Simulation summary

WC run on AuInPd2 in P4/mmm, #123 finished: Debye temperature from elastic constants = 279.7 K
DFT-PBEsol run on As3Ga2In2Sb in P3m1, #156 finished: Debye temperature from elastic constants = 254.9 K
DFT-PBEsol run on AsFeP in P2/m, #10 finished: Debye temperature from elastic constants = 634.4 K
DFT-r2SCAN run on AgMgSr2 in P2_1/m, #11 finished: Debye temperature from elastic constants = 146.0 K